r2SCAN predicts that As1 V1 (space group Cmcm, #63) has a volume of 14.8 Å³/atom.
r2SCAN gives F7 Fr2 Th1 (space group C2/c, #15) a net spin moment (with spin-orbit coupling) of 0.99 μB per formula unit.
r2SCAN predicts that Co10 Hf1 La1 (space group Pmmm, #47) has a formation energy of -0.02 eV/atom.
r2SCAN predicts that Ca3 Ge4 Mg4 (space group Immm, #71) has a formation energy of -0.58 eV/atom.